- dhcp Al (P63/mmc): r²SCAN cell length a 2.818 Å, length of lattice vector c 9.262 Å, density ρ 2.813 g cm⁻³, mean nearest-neighbour (NN) spacing 2.818 Å, shortest center-to-vertex distance in the Al coordination polyhedron 2.818 Å, longest Al–X distance (X = first-shell neighbor) 2.830 Å [measured: Al (cubic, Fm-3m): density = 2.7 g/cm³ (293 K)]
- tin dioxide (SnO$_{2}$) (Fd$\bar{3}$m): r²SCAN calculated minimum direct band gap 2.583 eV [measured: SnO2 (P42/mnm): band gap = 3.5 eV (n-type electrode)]
- TaFe2Al (P4/mmm): HSE (remark: without LO-TO splitting) highest optical phonon frequency at Γ 398 cm⁻¹
- cobalt gallium germanide Co$_{2}$Ga$_{2}$Ge (P$\bar{3}$m1): r²SCAN average volume per atom 13.3 Å³ per atom
- Al$_{2}$BaB$_{2}$O$_{7}$ (Cmcm): HSE density ρ 3.755 g cm⁻³, mean nearest-neighbour (NN) spacing 1.609 Å, cell length a 11.75 Å, unit-cell parameter b 8.624 Å, length of lattice vector c 5.674 Å, average of the 4 shortest interatomic distances from the Al site 1.768 Å
- YPd (Cmcm), on the lattice of YCu: LDA (VWN) density of electronic states g(E) within roughly 0.2 eV on either side of the Fermi level 0.652 states/eV per atom, average v$_{F}$ 4.910 10⁵ m/s
- zinc vanadium selenide ZnV$_{2}$Se$_{4}$ (C2/m): PET-OMat-S (machine-learned potential) average volume per atom 18.9 Å³ per atom
- tantalum ditelluride (TaTe$_{2}$) (P6$_{3}$/mmc): rev-vdW-DF2 density of electronic states g(E) within roughly 0.4 eV on either side of the Fermi level 0.615 states/eV per atom